{"compound": "h-ditungsten trinitride", "system": "external pressure of 4.5 GPa", "method": "HSE06+D3(BJ)", "calculated Eg [eV]": 0.0}